DFT results

orthorhombic AlBN2 in Pmn21, #31, at 12 GPa | vdW-DF3-opt1 | calculated E_gap 4.10 eV
Sn3Si2 in R3m | PBEsol+D3 | calculated E_gap 0.00 eV
hexagonal HfSiC2 in P63mc, #186 | HSE06 | calculated E_gap 1.73 eV
rhombohedral Ga3AlB3N7 in R3m, #160, at 8 GPa | HSE06 | calculated E_gap 3.98 eV
HBr phase III in Cmc21, at 0.5 GPa | HSE06+D3 | calculated E_gap 6.00 eV
rhombohedral Pb3CdSe2Te2 in R3m, #160, on the lattice of Hg3CdSe2Te2 | HSE06 | calculated E_gap 0.44 eV
orthorhombic V2AlZn5 in C222, #21 | HSE06 | calculated E_gap 0.00 eV
CsYIn2Br6 in R3 | LDA (remark: doubtful: it relaxed to a cell whose proportions differ from the given one's by over 8%) | calculated E_gap 2.82 eV